Calculated properties

ωB97M-V/SMD//B3LYP-D4 gives the breaking of the Si–O linkage by the HF2⁻ ion in water for phosphosilicate glass modeled as the SiF3-OPO(OH)2 cluster (extra explicit waters: 3, etchant: 1 M, mechanism: associative, path: alternative to the lowest found) (remark: this method missed its lab check) a Gibbs energy barrier at 25 °C (largest rise from the reactants or any minimum reached first) of 30.7 kJ/mol.
r2SCAN-D4/SMD//B3LYP-D4 predicts that the aqueous oxidation of the Si-H bond of Si(GeH3)F2-H (a cluster model of SiGe) by H2O2 (3 further explicit waters, etchant at 1 mol/L, multistep oxidation) (remark: this method missed its lab check) has a Gibbs energy barrier at 25 °C (largest rise from the reactants or any minimum reached first) of 31.8 kJ/mol and a log10 of the Eyring rate per bond in s⁻¹ (25 °C, 1 mol/L of etchant) of 7.2.
ωB97M-V/SMD//B3LYP-D4 gives the aqueous cleavage of the Zn-O bond of Zn(OH)(H2O)2-OGa(OH)2(H2O) (a cluster model of an oxide of In, Ga, Zn or Sn, such as IGZO or ITO) by HCl (3 further explicit waters, etchant at 1 mol/L, its parts already together, a path on which the metal first binds the new group) (remark: this method missed its lab check; the metal has fewer neighbors than in many solids, so may react far more easily than its film; the metal may hold too few waters; ωB97M-V's barriers on metals are below measured ones; forms with a further bridge, which can be much lower, were left out) a Gibbs energy barrier at 25 °C (largest rise from the reactants or any minimum reached first) of 18.7 kJ/mol and a log10 of the Eyring rate per bond in s⁻¹ (25 °C, 1 mol/L of preassociated etchant) of 9.5.
ωB97M-V/SMD//B3LYP-D4 predicts that Si-Si scission by HF2⁻(aq) (Si model cluster: SiH2(OH)-SiH2OH) (3 added explicit waters, c(etchant) = 1 mol/L, along the associative path) (remark: this method missed its lab check) has a Gibbs energy barrier at 25 °C (largest rise from the reactants or any minimum reached first) of 67.6 kJ/mol, a log10 of the Eyring rate per bond in s⁻¹ (25 °C, 1 mol/L of etchant) of 0.9 and a log10 of the second-order Eyring rate constant per bond in L mol⁻¹ s⁻¹ (25 °C, dilute limit) of 0.9.
DLPNO-CCSD(T)/CBS//B3LYP-D4 plus ωB97M-V/SMD solvation predicts that Si–O bond scission in Si(CH3)(OH)2-OSiH3, a molecular model of low-k organosilicate glass, via acidic hydrolysis with H3O⁺ in water (3 added explicit waters, c(etchant) = 1 mol/L, along the associative path) (remark: this method missed its lab check; probably too high, as the hydronium must stay beside the bond) has a Gibbs energy barrier at 25 °C (largest rise from the reactants or any minimum reached first) of 94.6 kJ/mol and a log10 of the Eyring rate per bond in s⁻¹ (25 °C, 1 mol/L of etchant) of -3.8.
ωB97M-V/SMD//B3LYP-D4 predicts that the aqueous cleavage of the Si-O bond of Si(OH)3-OAs(OH)2 (a cluster model of arsenic-doped oxide) by acid hydrolysis with H3O⁺ (3 added explicit waters, c(etchant) = 1 mol/L, along the associative path) (remark: this method missed its lab check; probably too high, as the hydronium must stay beside the bond) has a Gibbs energy barrier at 25 °C (largest rise from the reactants or any minimum reached first) of 78.0 kJ/mol, a log10 of the Eyring rate per bond in s⁻¹ (25 °C, 1 mol/L of etchant) of -0.9 and a log10 of the second-order Eyring rate constant per bond in L mol⁻¹ s⁻¹ (25 °C, dilute limit) of -0.9.
r2SCAN-D4/SMD//B3LYP-D4 predicts that the H3PO4-assisted aqueous-phase reaction Ge(GeH3)(OH)2-GeH3 + H2O (Ge–Ge cleavage, Ge cluster model) (reactants plus 3 explicit H2O, etchant conc. 1 M, direct non-adduct route) (remark: this method missed its lab check; ωB97M-V's barriers for Ge and SiGe are far above those from measured etch rates) has a Gibbs energy barrier at 25 °C (largest rise from the reactants or any minimum reached first) of 124.6 kJ/mol and a log10 of the Eyring rate per bond in s⁻¹ (25 °C, 1 mol/L of etchant) of -9.0.
PBE0-D3(BJ)/SMD//B3LYP-D4 predicts that Si–C bond cleavage in the SiC or SiCO cluster model SiF3-CH2SiH3 by F⁻ in aqueous solution (3 added explicit waters, c(etchant) = 1 mol/L, along the associative path) (remark: this method missed its lab check) has a Gibbs energy barrier at 25 °C (largest rise from the reactants or any minimum reached first) of 116.0 kJ/mol and a log10 of the Eyring rate per bond in s⁻¹ (25 °C, 1 mol/L of etchant) of -7.5.